Calculated properties

## bare Ta(110), surface Ta atom (bonded to 2 H and 10 Ta, and to Si of the adsorbate; 0.1 Å above the adsorbate-free surface's top heavy atom; one of 2 alike) beside reacted trisilylamine (split into H3NSi3 (on Ta) and 6 × H (on Ta)), coverage 0.81 per nm²
r²SCAN ΔSCF on r²SCAN+rVV10 geometries results
remark: its lab check passed, but had no case like this; other products may be lower
binding energy of the Ta 4f7/2 photoemission line (zero at the Fermi level, calibrated using one measured line): 21.95 eV
Ta 4f7/2 binding energy shift relative to the substrate peak: 0.38 eV
Ta 4f7/2 XPS shift due to initial-state effects, measured from the substrate's own peak: 0.32 eV
final-state component of the Ta 4f7/2 CLS (referenced to the substrate line): 0.06 eV

## bare cubic TaN(100), distorted, surface Ta atom (bonded to 5 N, and to F of the adsorbate; 0.7 Å below the adsorbate-free surface's top heavy atom) beside intact adsorbed hexafluorobutadiene, coverage 0.65 per nm²
RPBE ΔSCF on r²SCAN+rVV10 geometries results
remark: its lab check passed, but had no case like this; the thin slab distorts; the surface is metastable, as it has a lower form; the slab is probably too thin, so it may be 0.4 eV off; its calibration, in a metal, may not carry over; at best metastable, as a reacted form is lower
binding energy of the Ta 4f7/2 photoemission line (zero at the Fermi level, calibrated using one measured line): 23.91 eV